At the RPBE//rev-vdW-DF2 level, the reaction MoCl4* + Si* → MoCl3* + SiCl* on Mo(110) precovered with 10.7 Si per nm² (1.12 nm² cell) (remark: an adsorbed state may be short-lived; the saddle has no imaginary mode on a rigid slab; the surface itself rearranges; a lower minimum lies just before the saddle) shows an activation energy relative to the separately adsorbed reactants of 0.50 eV.

At the RPBE//rev-vdW-DF2 level, the reaction Ru(CH2CHCHCH2)(PhEt)* + O* → Ru(cyclo[C(CHCH3)CHCHCHCHCH])(CH2CHCHCH2)* + OH* on Ru(10-11) (PhEt: ethylbenzene) (remark: the barrier may be far too high, as the path may not begin at the reactant's lowest pose) shows an activation energy relative to the separately adsorbed reactants of 1.72 eV.

According to rev-vdW-DF2, *CH2CHC + *O → *CHCHC + *OH on Ir(211) (remark: this method missed its lab check) has an activation energy relative to the separately adsorbed reactants of 1.60 eV.